Simulation summary

We ran r2SCAN meta-GGA on a neutral N vacancy (next to 4 Hf and 2 Ti) in Hf3TiN4 in Cmmm (32-atom cell) and found that its mean radial displacement of the defect's first coordination shell (positive outward) is 0.044 Å and its maximum host-atom displacement Δr_max is 0.090 Å.
When P(S) (site 2 of 6) in monoclinic ScAs₃S₆ in P2₁/m (1 in every 24 substituted) is calculated with r2SCAN+D3(BJ)-ATM, the total magnetization of the cell is 1 μB and the maximum spin magnetic moment on a single atom is 0.398 μB.
When the (112̄0) face of rhombohedral Pt₃Ba in R3̄m (6.8-Å-thick slab) is calculated with HSEsol+SOC (remark: doubtful: it includes the strain energy of another functional's geometry), the surface energy is 1.50 J/m^2.
When Y(La) (next to 3 As and 3 Se) in rhombohedral La₈As₄PSe₃ in R3̄m (1 in every 16 substituted) is calculated with DFT (PBEsol), the ΔE_sub is 0.16 eV.
When triclinic Ga₃V₂NbF₁₈ in P1̄ is calculated with DFT (PBEsol) (remark: doubtful), the crystallographic density D_x is 3.421 g/cc, the a-axis length is 5.634 Å, the b is 8.434 Å, the c lattice constant is 8.623 Å and the average distance from V to its 6 nearest neighbors is 1.806 Å.
When orthorhombic GaCdNO in Pca2₁ is calculated with DFT (PBEsol), the B_0 is 144 GPa.
We ran HISS on the (001) surface of FeBi2F8 in C2/m (8.8 Å film) and found that its EA is 1.50 eV.
We ran HSE06 hybrid DFT on tetragonal InTl₄Br₅ in I4/m and found that its a-axis length is 10.66 Å, its c lattice constant is 6.753 Å, its crystallographic density D_x is 5.758 g/cc, its mean NN distance is 3.363 Å and its minimum distance between any two atoms is 3.356 Å.
We ran BEEF-vdW on the (010) face of orthorhombic AlAu₂ in Cmc2₁ (13.3-Å-thick slab) and found that its work function φ is 4.89 eV.
When a (10-10) film of LaScPd2Ga2 (about 12 Å thick) is calculated with DFT (PBEsol), the electronic density of states near the Fermi level (within about 0.2 eV) is 0.808 states/eV per atom.
We ran HSE06 hybrid DFT on a neutral Te vacancy (4-fold site) in Sc4SbTe4 in C2/m (27-atom cell, from the pure elements) (remark: doubtful: it includes the strain energy of another functional's geometry) and found that its formation energy E_f is 3.86 eV.
When Si(Rh)⁰ (5-fold site) in hexagonal Rh₆MgSi₄ in P6̄m2 (cell size N_atoms = 33) is calculated with r2SCAN meta-GGA, the electronic density of states near the Fermi level (within about 0.4 eV) is 0.324 states/eV per atom.